Simulation summary

Task: estimate the r2SCAN+rVV10 result for Y4Se3S2 (space group C2/m, monoclinic).
Answer: compression modulus 62 GPa

Task: estimate the r2SCAN+rVV10 result for InSbSe (space group Cm).
Answer: compression modulus 22 GPa

Task: estimate the DFT-r2SCAN result for B-type erbium monosilicate.
Answer: compression modulus 101 GPa

Task: estimate the DFT-r2SCAN result for Ni3Cu2Al2 (space group C2/m, monoclinic).
Answer: compression modulus 172 GPa

Task: estimate the r2SCAN+U result for NbWO4 (space group Cmmm).
Answer: compression modulus 231 GPa

Q: What does DFT-r2SCAN give for Ca2Pd2Ga3 (space group C2/m, monoclinic)?
A: The compression modulus is 70 GPa.

Task: estimate the DFT-r2SCAN result for Sc4GeAsS2 (space group P2/m).
Answer: compression modulus 91 GPa

Q: What does DFT-r2SCAN give for NiNb3Se6 (space group P6322, hexagonal)?
A: The compression modulus is 75 GPa.

Q: What does DFT-r2SCAN give for Ag2MgTiS4 (space group I-4, tetragonal)?
A: The compression modulus is 60 GPa.

Task: estimate the DFT-r2SCAN result for ScB2C (space group Pbam).
Answer: compression modulus 201 GPa

Task: estimate the DFT-r2SCAN result for ordered Ga0.25Al0.75P (space group P-43m, cubic).
Answer: compression modulus 90 GPa

Task: estimate the DFT-r2SCAN result for VPd5Al (space group P4/mmm, tetragonal).
Answer: compression modulus 163 GPa